{"formula": "Langmuir–Hinshelwood step Si₂H₆* + Br* → SiH₃SiH₂* + HBr* on the Si-terminated (10-11) plane of hexagonal-phase MoSi₂", "xc": "optB88-vdW//rev-vdW-DF2", "remark": "not checked against measurements; the surface itself rearranges; a bond is so stretched that an adsorbate may be little more than its pieces", "reaction energy with each species adsorbed separately [eV]": 0.69}
{"formula": "CH₃NC(CH₃)(O)O* dissociation into CH₃C(O)O* and CH₃N* on Cu(111)", "xc": "optB88-vdW//rev-vdW-DF2", "remark": "not checked against measurements", "reaction energy with each species adsorbed separately [eV]": -1.27}
{"formula": "a-SiO₂ surface terminated by 4.1 Si-CH₃ nm⁻²", "case": "reaction aniline → NHPh* + H* (by N-H scission, opening one of the surface's Si-O bonds), 1.45 nm² supercell", "xc": "rev-vdW-DF2//r2SCAN+rVV10", "remark": "not checked against measurements; may include the release of crowding strain; one patch of a glass that a learned potential made; the slab may have a lower form", "adsorbed-product state energy with respect to the isolated reactants [eV]": -0.22}
{"formula": "reaction tmm* → CH2C(CH)CH2* + H* on N-terminated ε-TaN(10-11)", "case": "tmm: trimethylenemethane", "xc": "r2SCAN+rVV10//rev-vdW-DF2", "remark": "not checked against measurements", "reaction energy with each species adsorbed separately [eV]": -0.29}
{"formula": "bare (110) face of tungsten", "case": "reaction Ru(tmm)(CO)3 → Ru(tmm)(CO)2* + CO* (Ru(tmm)(CO)3 = tricarbonyl(trimethylenemethane)ruthenium) at a full inhibitor layer of pyridine (bound by pyridine → C5H4N* + ½ H2; 4.7 per nm²), 1.48 nm² supercell", "xc": "optB88-vdW//r2SCAN+rVV10", "remark": "not checked against measurements; the inhibitors move aside, over an unknown barrier", "adsorbed-product state energy with respect to the isolated reactants [eV]": 0.14}
{"formula": "breakdown of CHCHCHCHC already adsorbed on N/Ti-terminated TiN(100) into CHCHCHC* and CH*", "xc": "r2SCAN+rVV10//rev-vdW-DF2", "remark": "not checked against measurements", "reaction energy with each species adsorbed separately [eV]": 0.84}
{"formula": "the reaction Al(C2H5)I2* → Al(C2H5)I* + I* on Al-terminated γ-TiAl(110)", "xc": "RPBE//rev-vdW-DF2", "remark": "this method puts whole depositions too far uphill", "reaction energy with each species adsorbed separately [eV]": -0.07}
{"formula": "reaction CHC* → CH* + C* on Si-terminated TiSi(210) (axes b < c < a)", "xc": "optB88-vdW//rev-vdW-DF2", "remark": "not checked against measurements; the surface itself rearranges", "reaction energy with each species adsorbed separately [eV]": 0.47}
{"formula": "CH₃C(CH)CC(CH)CH₃* dissociation to CH₃C(C)CC(CH)CH₃* + H* at the (10-11) surface of ruthenium", "xc": "RPBE//rev-vdW-DF2", "remark": "not checked against measurements", "reaction energy with each species adsorbed separately [eV]": -0.24}
{"formula": "MoOI* dissociation to MoI* + O* at the (110) surface of molybdenum", "xc": "rev-vdW-DF2", "remark": "this method puts whole depositions too far uphill", "reaction energy with each species adsorbed separately [eV]": -0.11}
{"formula": "CH₃O* dissociation to CH₃* + O* on the IrAl(110) surface exposing both Al and Ir", "xc": "optB88-vdW//rev-vdW-DF2", "remark": "not checked against measurements", "reaction energy with each species adsorbed separately [eV]": -0.31}
{"formula": "Langmuir–Hinshelwood step cyclo[CH(O)CHCH₂CHCHCH](a) + O(a) → cyclo[CCH(O)CHCH₂CHCH](a) + OH(a) over Ir(211)", "xc": "rev-vdW-DF2", "remark": "not checked against measurements", "reaction energy with each species adsorbed separately [eV]": 0.37}
{"formula": "hydrogenated amorphous SiCN with 39 atomic percent hydrogen (simulated as Si₃₆N₂₂C₂₈H₅₄)", "case": "reaction Si-N + H2S → Si-SH + H-N of one molecule with one Si-N bond, site-averaged over 3 representative bonds", "xc": "PBE0-D3(BJ) on r2SCAN+rVV10 geometries", "remark": "the same calculation in r2SCAN+rVV10 missed its lab check on reaction energies; the glass is a bond-switching model; many such bonds gave no path; at some sites the attacked bond doesn't fully break; at some sites it includes a lasting rearrangement of the glass", "reaction energy relative to the gas-phase molecule and the pristine glass (negative = exothermic) [eV]": 0.29}
{"formula": "Si(100)-(2×1) passivated with one H per dimer atom (two per dimer)", "case": "etch step F2(g) → F (on a further Si and a further Si) + F (on a further Si), with the surface's Si-Si parted (the first reaction of F2 near the Si-Ge back bond of (*Ge)(*Si)(*SiH)SiH; Ge in place of one of the site's Si neighbours), 1.18 nm² surface cell", "xc": "HSE06-D3(BJ)//r2SCAN+rVV10", "remark": "not checked against measurements", "energy of reaction, separated reactants to product [eV]": -5.40}
{"formula": "reaction Al(CH₃)* + H* → Al* + CH₄* on Al/Ni-terminated NiAl(110)", "xc": "rev-vdW-DF2", "remark": "this method puts whole depositions too far uphill", "reaction energy with each species adsorbed separately [eV]": 0.68}
{"formula": "reaction Ti(CH2)(CH3)Cp2* → Ti(CH3)Cp2* + CH2* on Si-terminated C54-TiSi2(111)", "xc": "optB88-vdW//rev-vdW-DF2", "remark": "this method puts whole depositions too far uphill", "reaction energy with each species adsorbed separately [eV]": 0.06}
{"formula": "amorphous silicon oxyfluoride (SiOF) whose F atomic fraction is 7% (represented by Si₃₆F₈O₆₈)", "case": "reaction Si-F + HBr → Si-Br + HF of one molecule with one Si-F bond, site-averaged over 3 representative bonds", "xc": "PBE0-D3(BJ) on r2SCAN+rVV10 geometries", "remark": "the same calculation in r2SCAN+rVV10 missed its lab check on reaction energies; the glass is a bond-switching model", "final-state energy relative to the free reactant molecule and pristine glass (by-product in the gas phase, negative if exoergic) [eV]": 0.63}
{"formula": "breakdown of CH₃CCHCCH already adsorbed on Ni/Si-terminated NiSi(111) into CH₃CCHC* and CH*", "xc": "rev-vdW-DF2", "remark": "not checked against measurements", "reaction energy with each species adsorbed separately [eV]": 0.33}
{"formula": "surface reaction H₂O(ads) + O(ads) → 2 OH(ads) on Al/Rh-terminated RhAl(110)", "xc": "RPBE//rev-vdW-DF2", "remark": "not checked against measurements", "reaction energy with each species adsorbed separately [eV]": -0.06}
{"formula": "decomposition of adsorbed cyclo[C(CH₂)CHCHCHCH] into the adsorbates cyclo[C(CH₂)CCHCHCH] and H on ScSi(010) terminated by Sc and Si (unit cell with c < a < b)", "xc": "optB88-vdW//rev-vdW-DF2", "remark": "not checked against measurements", "reaction energy with each species adsorbed separately [eV]": 0.49}
{"formula": "amorphous HfO2 with 6.7 OH per nm²", "case": "reaction O-H* + HfCl4 → O-HfCl3* + HCl at a full inhibitor layer of (dimethylamino)trimethylsilane (bound by SiMe3(NMe2) + H* → SiC3H9* + C2H7N; 2.5 per nm²), less one molecule per cell,, 1.19 nm² cell", "xc": "rev-vdW-DF2//r2SCAN+rVV10", "remark": "not checked against measurements; one patch of a glass that a learned potential made; other bonds change too", "reaction energy between isolated reactants and isolated products [eV]": -0.62}
{"formula": "reaction SiIOH* → OH* + SiI* on Ru/Si-terminated CsCl-type RuSi(110)", "xc": "RPBE//rev-vdW-DF2", "remark": "not checked against measurements", "reaction energy with each species adsorbed separately [eV]": 0.61}
{"formula": "amorphous Si₃N₄, surface groups: 4.3 NH₂/nm² + 4.3 NH/nm²", "case": "reaction N-H* + MoO2Cl2 → N-MoO2Cl* + HCl at a full inhibitor layer of benzotriazole (bound by benzotriazole + NH2* → C6H4N3* + NH3; 3.4 per nm²), 1.16 nm² supercell", "xc": "r2SCAN+rVV10", "remark": "not checked against measurements; its edge-sharing tetrahedra may be unusually reactive; one patch of a glass that a learned potential made; other bonds change too; the by-product is still bonded; the slab has a lower form", "ΔE_rxn from separated reactants to the byproduct-bound intermediate [eV]": -0.22}
{"formula": "otherwise uncovered Si₀.₇₅Ge₀.₂₅(001)-2×1, commensurate with the silicon lattice at −1.0% strain", "case": "reaction H* + H* → H2(g) (recombinative desorption) at the two atoms of one dimer (Si-H and Ge-H), 2.36 nm² surface cell", "xc": "RPBE//r2SCAN+rVV10", "remark": "not checked against measurements; one random arrangement of the alloy; other bonds change too; the surface rearranged as it relaxed", "reaction energy to the separated products [eV]": 1.10, "surface reaction energy excluding product desorption [eV]": 1.13, "E_des of the gaseous product [eV]": -0.03}